Computed values

| Formula | Symmetry | System | measured | Method | Remark | Result |
|---|---|---|---|---|---|---|
| F8 Mg1 Sr1 Zn2 | Cmmm | +2.4% biaxial strain in the (001) plane, other dimensions held | - | DFT (r2SCAN) | - | ΔE vs. the undeformed cell 8.780 meV/atom; average in-plane stress (tensile positive) 4.213 GPa |
| Ag1 Au1 Mg2 | Fm3̄m | - | - | DFT (PBEsol) | - | near-Fermi-level density of states (DOS, window half-width ≈ 0.2 eV) 0.271 states/eV per atom; avg. Fermi velocity vF 12.64 10⁵ m/s; orientationally averaged unscreened plasma frequency 8.224 eV; bulk resistivity × MFP, directional mean 9.549 10⁻¹⁶ Ω m² |
| Ag2 Au3 Sr1 | P6/mmm | - | - | DFT (PBEsol) | - | elastic modulus C33 175.2 GPa; elastic modulus C44 30.32 GPa; orientationally averaged unscreened plasma frequency 5.710 eV; ab-plane unscreened plasma frequency 4.932 eV; intraband plasma frequency ωp (E ∥ c) 7.012 eV; bulk resistivity × MFP, directional mean 13.82 10⁻¹⁶ Ω m² |
| Os3As2 | P-3m1 | - | - | hybrid DFT (HSE06) | - | cell volume per atom 15 Å³/atom |
| Mg2 Nb1 O6 Ti1 | R3 | - | - | DFT (PBEsol) | - | E_form -2.8 eV/atom |
| Ag2 Mn1 Pb1 Se4 | I4̄2m | - | - | r2SCAN-L | - | net magnetic moment μ 0.5 μ_B/atom |
| ordered Ge₀.₁Si₀.₉ | Imm2 | - | - | evGW@r2SCAN | - | theoretical minimum direct band gap 1.357 eV |
| NaRhF6 | R-3 | -1.6% biaxial strain in the (0001) plane | - | DFT (r2SCAN) | without LO-TO splitting | highest phonon wavenumber at q = 0 (without LO–TO splitting) 651 1/cm |
| Pd2 Sn2 Sr1 | P1̄ | - | - | DFT (PBEsol) | doubtful: the cells may differ in a second way, such as a distortion that only some of them made, so their differences needn't come from the stated change | near-Fermi-level density of states (DOS, window half-width ≈ 0.4 eV) 0.425 states/eV per atom; highest phonon frequency at q = 0 for the cell used in the calculation 201.7 1/cm |
| ordered Sn₀.₂₅Ge₀.₃₇₅Si₀.₃₇₅ | R3m | - | - | hybrid DFT (HSE06) | doubtful | theoretical electronic band gap 0.2 eV |
| Cu1 Hf1 In1 Pd1 | F4̄3m | - | - | PET-OMAD-S (machine-learned potential) | - | aggregate compressional wave velocity VP 4.091 km/s; polycrystalline shear wave velocity 1.908 km/s; elastic-constant Debye temperature TD 251.0 K |
| Heusler TiNi2Ga | Fm-3m | - | - | PBEsol+DMFT | - | largest local d moment surviving at long times in the paramagnet 0.105 μ_B; max. instantaneous d moment 1.600 μ_B; quasi-particle mass in units of the bare band mass 1.304 |
| As5 Ga1 P2 Sb6 | R3m | - | - | LAK | - | near-Fermi-level density of states (DOS, window half-width ≈ 0.4 eV) 0.196 states/eV per atom |
| Cu2 K2 S4 Th1 | C2/m | +0.5% biaxial strain in the (100) plane | - | PET-OMat-S (machine-learned potential) | - | cell volume per atom 24 Å³/atom |
| D022 VPd3 | I4/mmm | - | - | DFT-LDA | - | near-Fermi-level density of states (DOS, window half-width ≈ 0.2 eV) 0.866 states/eV per atom; avg. Fermi velocity vF 2.861 10⁵ m/s; maximum site-projected spin moment 0.000 μ_B |
| hexagonal gallium(III) sulfide | - | -2% biaxial strain in the (0001) plane | unstrained Ga2S3 (γ, F-43m): static permittivity = 7.5 (298 K, infrared reflectivity) | DFT (PBEsol) | - | total (electronic + ionic) dielectric constant 11 |